Task: estimate the DFT (r2SCAN) result for a neutral S vacancy in CoS2 (Pa-3) (24-atom cell, Co-rich).
Answer: ΔE_f 0.95 eV

Task: estimate the DFT-PBEsol result for a neutral missing palladium atom (4-fold site) in Pd5CuSe8 (No. 119) (supercell size: 28 atoms, reference: pure elements).
Answer: ΔE_f 0.65 eV

Task: estimate the N12 result for a neutral Sb vacancy in NiSb2 (Pa-3) (24-atom cell, Ni-rich) (remark: doubtful: it includes the strain energy of another functional's geometry).
Answer: ΔE_f 2.01 eV

Q: What does mBEEF give for neutral tungsten on the sulfur site (site 5 of 7) in W3MoS7Se (No. 6) (supercell size: 24 atoms, reference: pure elements) (remark: doubtful: it includes the strain energy of another functional's geometry)?
A: The ΔE_f is 6.59 eV.

Task: estimate the DFT-PBEsol result for a neutral S vacancy in NaZnSO4F (C2/c) (32-atom cell, from the pure elements).
Answer: ΔE_f 14.11 eV

Task: estimate the hybrid DFT (HSE06) result for a neutral missing selenium atom (site 1 of 2) in W3MoSe2Te6 (No. 156) (supercell size: 36 atoms, reference: pure elements) (remark: doubtful: it includes the strain energy of another functional's geometry).
Answer: ΔE_f 3.98 eV

Task: estimate the DFT (r2SCAN) result for a neutral missing magnesium atom (next to 4 Se and 2 Te) in Mg2Pb2Se3Te (No. 1) (supercell size: 32 atoms, reference: pure elements).
Answer: ΔE_f 3.12 eV

Task: estimate the DFT (r2SCAN) result for neutral hydrogen at an interstitial site in K2NaInP2 (No. 15) (supercell size: 24 atoms, reference: pure elements) (remark: doubtful: it includes the strain energy of another functional's geometry).
Answer: ΔE_f 1.26 eV

Task: estimate the DFT-PBEsol result for a neutral missing aluminum atom (8-fold site) in Y3Ru2Al9 (No. 71) (supercell size: 28 atoms, reference: pure elements).
Answer: ΔE_f 2.06 eV

Q: What does SevenNet-l3i5 (machine-learned potential) give for neutral copper on the lanthanum site (15-fold site) in La3Fe2Cu2Si4 (No. 71) (supercell size: 33 atoms, reference: pure elements)?
A: The ΔE_f is 2.93 eV.

Task: estimate the DFT-PBEsol result for a neutral missing carbon atom in Ti2RhC (No. 166) (supercell size: 28 atoms, reference: pure elements).
Answer: ΔE_f 2.34 eV

Q: What does BEEF-vdW give for a neutral missing potassium atom (next to 1 Sb) in K2Ca2SbBi (No. 99) (supercell size: 24 atoms, reference: pure elements) (remark: doubtful: it includes the strain energy of another functional's geometry)?
A: The ΔE_f is 2.02 eV.

Q: What does DFT-PBEsol give for neutral aluminum on the iridium site (8-fold site) in TaIr5Al4 (No. 123) (supercell size: 40 atoms, reference: pure elements)?
A: The ΔE_f is 2.37 eV.

Task: estimate the DFT (LDA) result for neutral gallium on the phosphorus site (next to 2 Ga and 2 In) in InGa2P3 (No. 3) (supercell size: 24 atoms, reference: pure elements) (remark: doubtful: it includes the strain energy of another functional's geometry).
Answer: ΔE_f 1.83 eV

Task: estimate the DFT (LDA) result for a neutral missing tellurium atom (site 3 of 7) in Ge2Sb4STe7 (No. 8) (supercell size: 42 atoms, reference: pure elements) (remark: doubtful: it includes the strain energy of another functional's geometry).
Answer: ΔE_f 1.63 eV

Q: What does DFT (LDA) give for neutral copper at an interstitial site in Si4C (No. 44) (carbon-rich, 30 atoms/cell) (remark: doubtful: it includes the strain energy of another functional's geometry)?
A: The ΔE_f is 1.28 eV.

Q: What does mBEEF give for a neutral missing hafnium atom in HfZrTiPd2Ni2As4 (No. 6) (supercell size: 44 atoms, reference: pure elements) (remark: doubtful: it includes the strain energy of another functional's geometry)?
A: The ΔE_f is 3.25 eV.

Q: What does hybrid DFT (HSE06) give for a neutral Cu vacancy in Cu6BiO8 (Fm-3m) (30-atom cell, from the pure elements) (remark: doubtful: it includes the strain energy of another functional's geometry)?
A: The ΔE_f is 1.15 eV.

Q: What does DFT (r2SCAN) give for a neutral missing boron atom (site 2 of 3) in AlB3P4 (No. 160) (supercell size: 32 atoms, reference: pure elements)?
A: The ΔE_f is 3.67 eV.

Q: What does DFT-PBEsol give for a neutral lead interstitial in Zr5Pb3Se (No. 193) (supercell size: 36 atoms, reference: pure elements)?
A: The ΔE_f is 6.02 eV.

Q: What does PET-MAD-S 1.6 (machine-learned potential) give for a neutral Tl vacancy (site 2 of 2) in NaTl3Br4 (Cmmm) (32-atom cell, from the pure elements)?
A: The ΔE_f is 1.61 eV.

Task: estimate the DFT (LDA) result for a neutral missing indium atom in famatinite-type In0.25Ga0.75P (No. 121) (supercell size: 32 atoms, reference: pure elements) (remark: doubtful: it includes the strain energy of another functional's geometry).
Answer: ΔE_f 4.23 eV

Q: What does DFT (r2SCAN) give for a neutral O interstitial in K2SrCd2O4 (C2/m) (27-atom cell, from the pure elements)?
A: The ΔE_f is 0.44 eV.

Task: estimate the DFT-PBEsol result for neutral tin on the germanium site (site 2 of 5) in ordered Sn0.1Si0.4Ge0.5 (No. 44) (supercell size: 30 atoms, reference: pure elements).
Answer: ΔE_f 0.29 eV